DFT results

Compound	Space group	System	Theory	Remark	Result
cubic Y2O3	Ia-3	+2.4% (001) biaxial strain, out-of-plane dimension fixed	r2SCAN meta-GGA	doubtful	elastic strain energy 16.33 meV/atom
berthierite (FeSb2S4)	Pnma	biaxially strained by +1.2% in the (001) plane	PBE0	-	calculated Eg^dir 2.627 eV